Simulation summary

Task: estimate the r2SCAN meta-GGA result for Sc₃HfNi₂ [Pmc2₁].
Answer: plasma energy 2.26 eV, root mean square (RMS) electron velocity on the Fermi surface 2.01 ×10⁵ m/s, bulk resistivity × electron mean free path 21.3 ×10⁻¹⁶ Ω m², minimum plasma energy ħω_p 1.98 eV, maximum Drude plasma frequency 2.72 eV and electrical resistivity times electron mean free path (ρ·λ) for transport along the best axis 14.8 ×10⁻¹⁶ Ω m²

Task: estimate the r2SCAN meta-GGA result for La₅CoIn [P4/mmm].
Answer: plasma energy 2.11 eV, root mean square (RMS) electron velocity on the Fermi surface 2.04 ×10⁵ m/s, bulk resistivity × electron mean free path 24.9 ×10⁻¹⁶ Ω m², minimum plasma energy ħω_p 2.00 eV, maximum Drude plasma frequency 2.16 eV and electrical resistivity times electron mean free path (ρ·λ) for transport along the best axis 23.8 ×10⁻¹⁶ Ω m²

Task: estimate the r2SCAN meta-GGA result for VRuP [Pnma].
Answer: plasma energy 1.30 eV, root mean square (RMS) electron velocity on the Fermi surface 1.82 ×10⁵ m/s, bulk resistivity × electron mean free path 56.9 ×10⁻¹⁶ Ω m², minimum plasma energy ħω_p 1.21 eV, maximum Drude plasma frequency 1.37 eV and electrical resistivity times electron mean free path (ρ·λ) for transport along the best axis 51.4 ×10⁻¹⁶ Ω m²

Task: estimate the r2SCAN+U result for Ba₂NiRuO₆ [R3̄m].
Answer: plasma energy 0.75 eV, root mean square (RMS) electron velocity on the Fermi surface 0.65 ×10⁵ m/s, bulk resistivity × electron mean free path 63.7 ×10⁻¹⁶ Ω m², minimum plasma energy ħω_p 0.68 eV, maximum Drude plasma frequency 0.85 eV and electrical resistivity times electron mean free path (ρ·λ) for transport along the best axis 50.4 ×10⁻¹⁶ Ω m²

Q: What does r2SCAN+rVV10 give for La₆GeP₂Se₃ [C2/m]?
A: The plasma energy is 3.52 eV, the root mean square (RMS) electron velocity on the Fermi surface is 6.46 ×10⁵ m/s, the bulk resistivity × electron mean free path is 26.1 ×10⁻¹⁶ Ω m², the minimum plasma energy ħω_p is 3.37 eV, the maximum Drude plasma frequency is 3.63 eV and the electrical resistivity times electron mean free path (ρ·λ) for transport along the best axis is 24.6 ×10⁻¹⁶ Ω m².

Task: estimate the r2SCAN meta-GGA result for BaAg₇Al₅ [Imm2].
Answer: plasma energy 3.99 eV, root mean square (RMS) electron velocity on the Fermi surface 6.34 ×10⁵ m/s, bulk resistivity × electron mean free path 20.9 ×10⁻¹⁶ Ω m², minimum plasma energy ħω_p 3.57 eV, maximum Drude plasma frequency 4.31 eV and electrical resistivity times electron mean free path (ρ·λ) for transport along the best axis 18.1 ×10⁻¹⁶ Ω m²

Task: estimate the r2SCAN meta-GGA result for HfPdIn [P6̄2c].
Answer: plasma energy 1.51 eV, root mean square (RMS) electron velocity on the Fermi surface 2.15 ×10⁵ m/s, bulk resistivity × electron mean free path 50.0 ×10⁻¹⁶ Ω m², minimum plasma energy ħω_p 0.95 eV, maximum Drude plasma frequency 2.24 eV and electrical resistivity times electron mean free path (ρ·λ) for transport along the best axis 25.0 ×10⁻¹⁶ Ω m²

Task: estimate the r2SCAN meta-GGA result for NbNi₃Zn₂ [P4/mmm].
Answer: plasma energy 5.01 eV, root mean square (RMS) electron velocity on the Fermi surface 5.15 ×10⁵ m/s, bulk resistivity × electron mean free path 10.8 ×10⁻¹⁶ Ω m², minimum plasma energy ħω_p 4.70 eV, maximum Drude plasma frequency 5.15 eV and electrical resistivity times electron mean free path (ρ·λ) for transport along the best axis 10.1 ×10⁻¹⁶ Ω m²

Task: estimate the r2SCAN meta-GGA result for ScCuAl₄ [Cmcm].
Answer: plasma energy 3.72 eV, root mean square (RMS) electron velocity on the Fermi surface 5.04 ×10⁵ m/s, bulk resistivity × electron mean free path 19.7 ×10⁻¹⁶ Ω m², minimum plasma energy ħω_p 3.33 eV, maximum Drude plasma frequency 4.06 eV and electrical resistivity times electron mean free path (ρ·λ) for transport along the best axis 17.1 ×10⁻¹⁶ Ω m²

Q: What does r2SCAN meta-GGA give for Cu₄Au [C2/m]?
A: The plasma energy is 7.56 eV, the root mean square (RMS) electron velocity on the Fermi surface is 10.3 ×10⁵ m/s, the bulk resistivity × electron mean free path is 9.15 ×10⁻¹⁶ Ω m², the minimum plasma energy ħω_p is 6.82 eV, the maximum Drude plasma frequency is 8.07 eV and the electrical resistivity times electron mean free path (ρ·λ) for transport along the best axis is 8.21 ×10⁻¹⁶ Ω m².

Task: estimate the r2SCAN meta-GGA result for CaY2Cu2Al7 [R-3m].
Answer: plasma energy 4.09 eV, root mean square (RMS) electron velocity on the Fermi surface 5.57 ×10⁵ m/s, bulk resistivity × electron mean free path 17.4 ×10⁻¹⁶ Ω m², minimum plasma energy ħω_p 3.29 eV, maximum Drude plasma frequency 4.43 eV and electrical resistivity times electron mean free path (ρ·λ) for transport along the best axis 14.5 ×10⁻¹⁶ Ω m²

Q: What does r2SCAN+rVV10 give for YSn₂Se₄ [Cmcm]?
A: The plasma energy is 2.46 eV, the root mean square (RMS) electron velocity on the Fermi surface is 4.17 ×10⁵ m/s, the bulk resistivity × electron mean free path is 35.5 ×10⁻¹⁶ Ω m², the minimum plasma energy ħω_p is 2.31 eV, the maximum Drude plasma frequency is 2.60 eV and the electrical resistivity times electron mean free path (ρ·λ) for transport along the best axis is 32.5 ×10⁻¹⁶ Ω m².

Task: estimate the r2SCAN meta-GGA result for Ti6Pt7Ga16 [Fm-3m].
Answer: plasma energy 2.12 eV, root mean square (RMS) electron velocity on the Fermi surface 2.79 ×10⁵ m/s and bulk resistivity × electron mean free path 35.2 ×10⁻¹⁶ Ω m²

Q: What does r2SCAN meta-GGA give for CrIrBe4 [F-43m]?
A: The plasma energy is 3.84 eV, the root mean square (RMS) electron velocity on the Fermi surface is 6.00 ×10⁵ m/s, the bulk resistivity × electron mean free path is 20.7 ×10⁻¹⁶ Ω m² and the transport spin polarisation is 100 %.

Q: What does r2SCAN+U give for Na₂Ni(CO₃)(PO₄) [P1]?
A: The plasma energy is 0.78 eV, the root mean square (RMS) electron velocity on the Fermi surface is 1.23 ×10⁵ m/s, the bulk resistivity × electron mean free path is 116 ×10⁻¹⁶ Ω m², the minimum plasma energy ħω_p is 0.09 eV, the maximum Drude plasma frequency is 1.32 eV and the electrical resistivity times electron mean free path (ρ·λ) for transport along the best axis is 42.9 ×10⁻¹⁶ Ω m².

Q: What does r2SCAN meta-GGA give for Ca3Co4As4 [I-43m]?
A: The plasma energy is 2.16 eV, the root mean square (RMS) electron velocity on the Fermi surface is 3.09 ×10⁵ m/s and the bulk resistivity × electron mean free path is 33.0 ×10⁻¹⁶ Ω m².